Q: What does optB88-vdW//r2SCAN+rVV10 give for the reaction O-H* + TiCl4 → O-TiCl3* + HCl at a full inhibitor layer of acetylacetone (enol) (bound by Hacac + OH* → C5H7O2* + H2O; 2.0 per nm²), less one molecule per cell, on a-TiO2 slab with 4.1 surface OH per nm² (surface cell area 1.46 nm²) (remark: not checked against measurements; one patch of a glass that a learned potential made)?
A: The ΔETS (vs. separated reactants) is -0.45 eV, the ΔE‡ (from the adsorbed state) is 0.52 eV, the inhibitor-induced shift in transition-state energy (inhibited minus uninhibited surface, each at its best site) is 0.54 eV, the reaction energy to the adsorbed products, relative to the separated reactants is -0.93 eV and the reaction energy from the separated reactants to the separated products is -0.53 eV.

Q: What does rev-vdW-DF2//r2SCAN+rVV10 give for the reaction HfCl4 → HfCl3* + Cl* at a full inhibitor layer of butanethiol (bound by BuSH → C4H9S* + ½ H2; 5.0 per nm²), less one molecule per cell, on Mo(110), with half a layer of O in threefold hollows (2×1) (1.82 nm² cell) (remark: not checked against measurements; the inhibitors move aside, over an unknown barrier; the reference layer relaxed to a lower form; the top may be a constrained point on the way into the layer)?
A: The ΔETS (vs. separated reactants) is -0.18 eV.

Task: estimate the r2SCAN+rVV10 result for the reaction Ru(tmm)(CO)3 → Ru(tmm)(CO)2* + CO* (Ru(tmm)(CO)3 = tricarbonyl(trimethylenemethane)ruthenium) at a full inhibitor layer of aniline (bound by aniline → C6H6N* + ½ H2; 3.7 per nm²) on bare Cu(110) (1.08 nm² cell) (remark: not checked against measurements; from a constrained structure, not a true saddle).
Answer: ΔETS (vs. separated reactants) 0.64 eV, ΔE‡ (from the adsorbed state) 1.29 eV and inhibitor-induced shift in transition-state energy (inhibited minus uninhibited surface, each at its best site) 2.69 eV

Q: What does r2SCAN+rVV10 give for the reaction Hf(NMe2)4 → C8H23HfN4* + H* (by C-H scission, on the surface's metal atoms; Hf(NMe2)4 = tetrakis(dimethylamido)hafnium) at a full inhibitor layer of ethanol (bound by EtOH → C2H5O* + ½ H2; 7.8 per nm²), less one molecule per cell, on bare cubic-phase TaN(100) with a distortion (surface cell area 1.54 nm²) (remark: not checked against measurements; the ideal slab's distortion is peculiar to this cell)?
A: The ΔETS (vs. separated reactants) is 1.77 eV and the inhibitor-induced shift in transition-state energy (inhibited minus uninhibited surface, each at its best site) is 5.20 eV.

Q: What does HSE06-D3(BJ)//r2SCAN+rVV10 give for the reaction [C6H5N]H* + MoCl5 → [C6H5N]MoCl4* + HCl at a full inhibitor layer of aniline (bound by aniline + OH* → C6H6N* + H2O; 4.9 per nm²) on hydroxylated wurtzite ZnO(0001), with 5.6 bridging OH per nm² (1.44 nm² cell) (remark: not checked against measurements; from a constrained structure, not a true saddle; the polar slab has an unscreened field)?
A: The ΔETS (vs. separated reactants) is 3.19 eV.

Q: What does optB88-vdW//r2SCAN+rVV10 give for the reaction [C6H5O]* + MoO2Cl2 → Cl* + [C6H5O]MoO2Cl at a full inhibitor layer of phenol (bound by phenol + OH* → C6H5O* + H2O; 4.1 per nm²) on amorphous SiO2 with 4.1 OH per nm² (1.45 nm² cell) (remark: not checked against measurements; one patch of a glass that a learned potential made; the slab has a lower form)?
A: The ΔETS (vs. separated reactants) is 1.53 eV, the ΔE‡ (from the adsorbed state) is 2.15 eV, the reaction energy to the adsorbed products, relative to the separated reactants is 0.41 eV and the reaction energy from the separated reactants to the separated products is 1.32 eV.

Q: What does rev-vdW-DF2//r2SCAN+rVV10 give for the reaction [C4H10Si]H* + MoCl5 → [C4H10Si]MoCl4* + HCl at a full inhibitor layer of butylsilane (bound by SiH3(nBu) → SiC4H11* + ½ H2; 5.6 per nm²), less one molecule per cell, on bare TiN(100) surface (surface cell area 1.78 nm²) (remark: not checked against measurements; a lower path may exist; from a constrained structure, not a true saddle; other bonds change too; the true top may be higher)?
A: The ΔETS (vs. separated reactants) is 2.23 eV.

Task: estimate the optB88-vdW//r2SCAN+rVV10 result for the reaction [C8H17O3P]H* + HfCp(NMe2)3 → [C8H17O3P]Hf(C5H5)(NMe2)2* + HNMe2 (HfCp(NMe2)3 = (cyclopentadienyl)tris(dimethylamido)hafnium) at a full inhibitor layer of octylphosphonic acid (bound by OctPO3H2 + NH2* → PC8H18O3* + NH3; 4.3 per nm²) on amorphous Si3N4 with 4.3 NH2 and 4.3 NH per 100 Å² of surface (surface cell area 1.16 nm²) (remark: not checked against measurements; from a constrained structure, not a true saddle; its edge-sharing tetrahedra may be unusually reactive; one patch of a glass that a learned potential made; the slab has a lower form).
Answer: ΔETS (vs. separated reactants) 5.07 eV and ΔE‡ (from the adsorbed state) 5.96 eV